Simulation summary

lithium metaphosphate (space group No. 9)
functional: r2SCAN meta-GGA
density: 2.08 g/cm³
energy above competing phases: 19 meV/atom
cohesive energy: 5.14 eV/atom
experimental value: LiPO3 (monoclinic, P2/c): density 2.461 g/cm³

VMoBr6 (space group No. 84)
functional: r2SCAN meta-GGA
density: 4.08 g/cm³
energy above competing phases: 14 meV/atom
cohesive energy: 3.25 eV/atom